{"compound": "unsupported 6-cation-layer Hf₀.₅Zr₀.₅O₂ (110) slab cleaved from the tetragonal P42/nmc phase", "system": "indexed on a 3.6 × 3.6 × 5.2 Å cell, Hf and Zr in alternate planes, at -1.5% biaxial strain, bare", "method": "one-shot HSE06 on r2SCAN+rVV10 orbitals and geometries", "remark": "not checked against measurements; it may have no barrier to the lower form; only metastable", "surface energy per unit area (mean of both faces, relative to the equally strained crystal) [J/m^2]": 1.70, "excess energy over the strain-free bulk monoclinic polymorph (P21/c) [meV per cation]": 597.8}
{"compound": "amorphous In-Ga-Zn oxide (In:Ga:Zn = 1:3:2)", "system": "O atom (bonded to 3 Zn; to 1 Ga and 3 Zn without the defect; 3.46 Å from the defect) at an O vacancy (charge +2; the missing O was bonded to 1 In, 1 Ga and 1 Zn; nearest metals Zn at 2.4 Å, In at 2.9 Å, Ga at 3.2 Å, Ga at 3.3 Å and Ga at 3.4 Å)", "method": "DFT-r2SCAN", "remark": "such values missed their lab check; a learned potential made the glass; the sign means little, as η is near 1", "¹⁷O quadrupole coupling C_Q (eQV_zz/h) [MHz]": 2.89, "EFG asymmetry parameter η": 0.99}